ωB97M-V//ωB97X-D3(BJ) gives gaseous Ir(C5Me5)(C2H4)⁺ (cation of: (ethylene)(pentamethylcyclopentadienyl)iridium) a multiplicity of the electronic ground state of 2.
LAK gives epsilon-SnCu3 [Pmmn, orthorhombic] (crystal structure from r2SCAN, cell edges a, c, b in order of increasing length) a G/A (ballistic) across (001) of 0.730 ×10¹⁵ S/m², a G/A (ballistic) across (100) of 0.737 ×10¹⁵ S/m², a G/A (ballistic) across (010) of 0.802 ×10¹⁵ S/m², a G/A (ballistic) across (110) of 0.796 ×10¹⁵ S/m², a G/A (ballistic) across (101) of 0.778 ×10¹⁵ S/m² and a G/A (ballistic) across (011) of 0.756 ×10¹⁵ S/m².
r2SCAN-D4//ωB97X-D3(BJ) predicts that gaseous RuO3F⁻ (triplet, anion of: fluorotrioxoruthenium) (remark: the singlet is spin-contaminated, so the true gap is probably about twice this) has a singlet energy relative to the triplet (without ZPE) of 0.26 eV.
r2SCAN+rVV10//rev-vdW-DF2 gives adsorbed Ti(N(CH3)2)(NH2) on the nitrogen/titanium-terminated (100) surface of TiN (remark: the same calculation in rev-vdW-DF2 missed its lab check) a formation energy (reference phases: Ti(s), CH4(g), NH3(g), H2(g)) of -0.12 eV.
ωB97M-V//ωB97X-D3(BJ) predicts that the gas-phase dissociation SnMe3⁻ → SnMe2 + CH3⁻ (remark: not checked against measurements) has a dissociation energy (T = 0 K) of 3.17 eV.
LAK on r2SCAN geometries predicts that a Ga atom (neighbours O at 1.85, 1.88, 1.90 and 1.97 Å; nearest metal Ga at 2.71 Å; 1.87 Å from the defect) at an O vacancy (charge +1; the missing O was bonded to 3 Ga; nearest metals Ga at 1.8 Å, Ga at 1.9 Å, Ga at 2.6 Å, Ga at 3.1 Å and Ga at 3.5 Å) in non-crystalline Ga2O3 (remark: not checked against measurements; a learned potential made the glass; the isotropic part lacks core polarization; this form is never the stable one in HSE06) has an isotropic hyperfine coupling a_iso of gallium-69 of 324 MHz, a principal hyperfine parameter Aii(⁶⁹Ga), smallest by absolute value of 301 MHz, a ⁶⁹Ga hyperfine coupling Ayy (intermediate-magnitude principal value) of 304 MHz and a largest-magnitude principal value of the ⁶⁹Ga hyperfine tensor of 367 MHz.
optB88-vdW//rev-vdW-DF2 gives the bond-breaking step that turns adsorbed AlH2Cl into adsorbed AlHCl plus hydrogen adatom on Al/Ir-terminated IrAl(110) (remark: the same calculation in rev-vdW-DF2 missed its lab check) an Ea,app (from the gas-phase reactant) of -3.27 eV.
HSE06-D3(BJ)//r2SCAN+rVV10 predicts that the reaction Al(CH3)* + 2 F* → Al vacancy + AlF2(CH3)(g) at a top Al atom (originally bonded to 5 F) on AlF3 in the amorphous phase (cell area 1.39 nm²) (remark: not checked against measurements; one site of one small amorphous model) has an energy required for desorption of the etch product of 3.76 eV.
r2SCAN+rVV10//PBE0-D3(BJ) gives the gas-phase reaction Al(CH3)ClI → Al(CH3)Cl + I (remark: not checked against measurements) an enthalpy of reaction at 298 K of 336.9 kJ mol⁻¹.
r2SCAN+rVV10//rev-vdW-DF2 gives the bond-breaking step that turns adsorbed AlClF2 into adsorbed AlClF plus fluorine adatom on Al/Ni-terminated NiAl(110) (remark: this method puts whole depositions too far uphill) a reaction energy for separately adsorbed reactants and products of 0.78 eV.
DFT (PBEsol) predicts that the tantalum-vacancy pair (TaTi–VTi) in C54-TiSi2 (in the most stable geometry along its diffusion pathway) (remark: a rival form or path lies close; not checked against measurements) has a lowest eigenvalue of the elastic dipole tensor (positive for lattice expansion) of -4.0 eV, an intermediate eigenvalue of the elastic dipole tensor (positive for lattice expansion) of -1.2 eV and a largest principal value of the elastic dipole tensor (positive for lattice expansion) of -1.1 eV.
DLPNO-CCSD(T)/CBS//B3LYP-D4 plus ωB97M-V/SMD solvation gives the reaction of aqueous NH3 with Si(SiH3)3-H (a cluster model of silicon) that breaks the Si-H bond (with 3 extra water molecules treated explicitly, 1 mol L⁻¹ etchant, direct pathway involving no adduct) (remark: this method missed its lab check; in ωB97M-V/SMD it lies below a neighboring minimum, so is no barrier from that side) a relative Gibbs energy of TS2 (hydrogen transfer, 25 °C, separated reactants as zero) of 166.1 kJ mol⁻¹.
LAK on r2SCAN geometries gives an In atom (neighbours O at 2.11, 2.11, 2.18, 2.22, 2.24 and 2.28 Å; nearest metal Zn at 3.13 Å; 4.56 Å from the defect) at interstitial H (charge 0; as H on metal; nearest metals Zn at 1.8 Å, In at 2.0 Å, In at 2.7 Å, Zn at 2.9 Å and Zn at 3.6 Å) in amorphous indium gallium zinc oxide with an atomic ratio of In:Ga:Zn = 5:1:3 (remark: a learned potential made the glass; the structure isn't a minimum in HSE06; the isotropic part lacks core polarization; this form is never the stable one in HSE06) an A_iso(¹¹⁵In) of -25.4 MHz, a ¹¹⁵In hyperfine coupling tensor principal component (smallest in magnitude) of -17.5 MHz, a middle eigenvalue of the In-115 hyperfine matrix (ordered by magnitude) of -28.9 MHz and a ¹¹⁵In hyperfine coupling tensor principal component (largest in magnitude) of -29.8 MHz.
HSE06 ΔSCF gives an In atom (bonded to 4 O at 2.02 to 2.14 Å; 3.1 Å from the defect's centre; 0.7 Å into the amorphous InGaZnO4 from the interface) at an O vacancy with added N (charge +3; spin moment 2 μB; 2.7 Å into the amorphous InGaZnO4 from the interface) in a stack of all-amorphous Al2O3-on-InGaZnO4 stack (remark: atoms' shifts narrowly missed their lab check; one small model of the interface; the mean of any spin-split line; includes a wider rearrangement of the stack; atoms move off their sites) an In 3d core-level shift relative to the same atom in the defect-free structure of 0.87 eV.
r2SCAN on r2SCAN+rVV10 geometries predicts that a Cl atom (in Cl3Hf; bonded to Hf; one of 3 alike) of reacted HfCl4 (split into Cl3Hf (on Si) and Cl (on Si)) on bare Si(111), with adatoms and rest atoms (2×2) (coverage 0.65 per nm²) (remark: the real surface's full reconstruction is left out; other products may be lower) has a Cl Bader charge (ground state) of -0.65 e, a Bader charge on Cl in the core-hole state, including the charge of the hole of 0.03 e, a Bader electrons gained by the adsorbate upon core-hole creation (overestimates the charge transfer) of 0.31 and a highest minus lowest initial-state Cl 2p3/2 core-level shift (CLS) among like atoms of 0.17 eV.
r2SCAN with spin–orbit coupling gives the thallium copper sulfide TlCu2S2 [I4/mmm, tetragonal] (relaxed using the r2SCAN functional) a ρ₀λ product along a (constant mean free path approximation) of 16.2 ×10⁻¹⁶ Ω m², a ρ₀λ product along c (constant mean free path approximation) of 53.7 ×10⁻¹⁶ Ω m² and a ρ×λ figure of merit (constant mean free path, from the isotropic average of the conductivity tensor) of 21.1 ×10⁻¹⁶ Ω m².
PBEsol ΔSCF on r2SCAN+rVV10 geometries gives a surface Si atom (bonded to Si and Ge, and to 2 F of the adsorbate; level with the adsorbate-free surface's top heavy atom) beside reacted SF6 (split into F4S (with no bond to the surface) and 2 × F (on Si)) on Si0.5Ge0.5(100)-(2×1) slab whose dimer atoms each carry one H (areal coverage of 0.82 per square nanometer) (remark: its lab check passed, but had no case like this; one random arrangement of the alloy; other products may be lower) a Si 2p3/2 binding energy (referenced to the vacuum level of the adsorbate-free surface, calibrated to one measured line) of 106.10 eV and a Si 2p3/2 BE shift from the substrate signal of 2.02 eV.
r2SCAN+rVV10 predicts that monoclinic (P21/c) ZrO2 with Y on 6.25% and Ce on 3.12% of cation sites and compensating vacancies on 1.56% of O sites (no applied stress, one SQS realization with cell contents Zr29Y2CeO63) has a mean Bader charge on Y atoms of 2.24 e, a mean Bader charge on Zr atoms of 2.68 e, a mean Bader charge on Ce atoms of 2.38 e and a mean Bader charge on O atoms of -1.34 e.
ωB97M(2)//PBE0-D3(BJ) predicts that the gas-phase reaction BiH2(NHMe) → BiH3 + HN=CH2 (remark: not checked against measurements) has a Δ‡H at 298 K (one step) of 289.9 kJ mol⁻¹.
r2SCAN meta-GGA predicts that B substitution for Si at the Σ11 (113)[1-10] symmetric tilt GB in fluorite NiSi2 (Si-site substitution, d = 1.6 Å from the GB plane, GB area per solute 0.72 nm²) (remark: not checked against measurements) has a segregation energy E_seg (zero: solute substituting in bulk NiSi2, negative: bound) of 0.35 eV.
HSE06-D3(BJ)//r2SCAN+rVV10 with a ωB97M-V cluster correction predicts that the etch step (*O)2TiF2 + HF(g) + H2O(g) → (*O)TiF3 + *OH + H2O(g) (HF breaking the Ti-O back bond, with H2O as the proton's relay; once the site has reacted with 1 HF; Ti in place of the reacting Si atom; the site also has a dative bond to *OH) on hydroxylated α-cristobalite SiO2(101) (4.9 OH/nm², single silanols) (in-plane cell area of 1.63 nm²) (remark: not checked against measurements) has an E_coads (both molecules before reaction, negative when bound) of -1.27 eV, a reaction energy from separated reactants to separated products of -0.38 eV, an adsorbed product complex energy with respect to the isolated reactants of -0.84 eV and an energy required to desorb the volatile reaction product of 0.46 eV.
DFT (PBEsol) gives the coincidence interface of Al(111) with Ti(0001) (coincidence lattice with 13:12 surface cells, θ = 16.1°, ε(Ti) = 0.2%, 0.2%) (remark: the same calculation in r2SCAN missed its lab check; an idealized interface; a lower structure may exist; its electronic or magnetic state is unsure; the misfit has moved into the conductor) a thermodynamic work of adhesion of 3.37 J/m2 and a work of separation, with each side retaining its own interfacial atoms of 3.77 J/m2.
r2SCAN+rVV10 gives rs-Al0.67Sc0.33N doped with 8.33 cation% Mg and 8.33 anion% O (no applied stress, one SQS realization with cell contents Al28Sc16Mg4N44O4) an effective coordination of Al atoms of 5.8, a mean interatomic distance from Al to its bonded neighbors of 2.069 Å, an effective coordination of Sc atoms of 5.9, a mean interatomic distance from Sc to its bonded neighbors of 2.159 Å, an effective coordination of Mg atoms of 5.9 and a mean interatomic distance from Mg to its bonded neighbors of 2.141 Å.
PBEsol ΔSCF on r2SCAN+rVV10 geometries gives a surface Al atom (bonded to 4 O and F, and to O of the adsorbate; 1.9 Å below the adsorbate-free surface's top heavy atom) beside intact adsorbed N2O on amorphous Al2O3 surface at a coverage of 7.2 F atoms per nm² (areal coverage of 0.90 per square nanometer) (remark: its lab check passed, but had no case like this; one small patch, and a learned potential made the glass; the surface is metastable, as it has a lower form; its calibration, in a metal, may not carry over) an Al 2p3/2 binding energy (referenced to the vacuum level of the adsorbate-free surface, calibrated to one measured line) of 81.74 eV.
DFT (PBEsol) predicts that the ledge along [1-11] on the (110)-oriented surface of Ta [Im-3m, cubic] (vicinal (6 5 -1), 14.7 Å terraces, step height 1 ML, no reconstruction, avg. over Ta sites with CN = 10 for r_cut = 3.41 Å) has a z − z_bulk (z along the outward normal of the vicinal surface) of -0.09 Å, a mean bond strain with respect to the bulk crystal of -1.2 % and a centroid of the occupied d-projected DOS with respect to EF of -1.55 eV.
DFT (PBEsol) gives the band of the Si-N stretch of NH2 bonded to Si (mixed with the motion of the slab's own bonds; 2 modes per cell) at the reacting site before the step N-H* + HfCp(NMe2)3 → N-Hf(C5H5)(NMe2)2* + HNMe2 on (0001)-oriented β-Si3N4 with 6.0 NH2 and 6.0 NH surface species per nm² (simulation cell of 1.5 nm²) (remark: not checked against measurements; rough, from few k-points) an in-plane infrared intensity Ix + Iy per cell of 210 km/mol.
r2SCAN+rVV10 gives the reaction Si-C + NH3 → Si-NH2 + H-C of one molecule with one Si-C bond in a-SiOC (9 at.% C, H-free, Si42C10O64 supercell) (cleavage of one 1.94 Å bond chosen for a low-lying transition state, between an attacked Si bonded to 3 O and 1 C and a leaving C bonded to 4 Si at 106°, 110° and 114° to the cleaved bond) (remark: barely checked against measurements; the glass is a bond-switching model; probably about 0.2 eV too low, to judge by coupled cluster on molecules) a transition state energy ETS (referenced to the free gas and pristine glass) of 0.21 eV and an Ea (from the molecule's lowest state next to the bond) of 0.97 eV.
rev-vdW-DF2//r2SCAN+rVV10 predicts that the reaction RuCl2(CO)* → RuCl2(CO)(g) at the added Ru atom (originally bonded to 3 Ru) on Ru(0001) with an adatom (1.57 nm² cell) (remark: not checked against measurements; a state may be metastable; another spin state is close in energy) has an energy required for desorption of the etch product of 4.51 eV.
HSE06 hybrid DFT gives CsCl-type AgSc (relaxed using the r2SCAN functional) an average Fermi velocity of 7.42 ×10⁵ m/s.
rev-vdW-DF2 predicts that Ir_4 cluster on the clean AlN(10-10) surface (lowest total energy among the structures sampled, no cluster-surface reaction) (remark: the same calculation in r2SCAN+rVV10 missed its lab check; a larger cell may hold a lower, longer shape; the flat form isn't level) has an energy gain per atom on clustering of isolated adatoms (positive if clustering is favourable) of 1.54 eV, an energy cost of splitting off one atom as an isolated adatom of 1.75 eV, a formation energy per metal atom (reference: bulk metal) of 2.12 eV, a cohesive energy per atom of the adsorbed cluster, including its bonding to the surface, vs. free atoms (positive = bound) of 5.59 eV and an energy cost of dividing into two surface-bound clusters with 2 and 2 atoms of 1.96 eV.
r2SCAN+rVV10 gives a free-standing (111) slab of polar orthorhombic (Pca21) ZrO2 with 5 cation layers (polar axis along c, 5 H2O adsorbed on each surface per 46 Å² cell) (remark: not checked against measurements) a cation Bader charge averaged over cation layer 1 (layer 1 at the positive polar face) of 2.68 e, a cation Bader charge averaged over cation layer 2 (layer 1 at the positive polar face) of 2.68 e, a cation Bader charge averaged over cation layer 3 (layer 1 at the positive polar face) of 2.68 e, a cation Bader charge averaged over cation layer 4 (layer 1 at the positive polar face) of 2.68 e and a cation Bader charge averaged over cation layer 5 (layer 1 at the positive polar face) of 2.69 e.
ωB97M-V/C-PCM//B3LYP-D4 predicts that the oxidation of the Ge–H bond in the Ge cluster model GeH(GeH3)2-H by H2O2 in aqueous solution (1 further explicit water, etchant at 1 mol/L, one-step oxidation) (remark: this method missed its lab check) has a relative Gibbs energy of the pre-reactive complex (25 °C, separated reactants as zero) of 43.3 kJ mol⁻¹ and a product-complex free energy at 25 °C, referenced to the free reactants of -317.5 kJ mol⁻¹.